DFT results

Within r2SCAN+rVV10, K3SmHo2Te6 (C2/m, No. 12) is found to have a mean electron mass of 0.48 m_e. Within DFT (r2SCAN), ordered KLi2Sb0.5As0.5 (Pmm2, No. 25) is found to have a mean electron mass of 0.30 m_e. Within DFT (r2SCAN), Ca3Ge2As4 (P2_1/c, No. 14) is found to have a mean electron mass of 0.60 m_e. CsGaThS4 (P2_1/m, No. 11) was studied in r2SCAN+rVV10, where its mean electron mass equals 1.30 m_e. Within DFT (r2SCAN), Ag3B6O10I (Pnma, No. 62) is found to have a mean electron mass of 0.70 m_e. Within DFT (r2SCAN), Na1.5Li1.5InF6 garnet is found to have a mean electron mass of 0.67 m_e. Within r2SCAN+U, Mn2InTaO6 (R3, No. 146) is found to have a mean electron mass of 0.45 m_e. Within DFT (r2SCAN), Rb2PbMgF6 (Fm-3m) is found to have a mean electron mass of 1.50 m_e.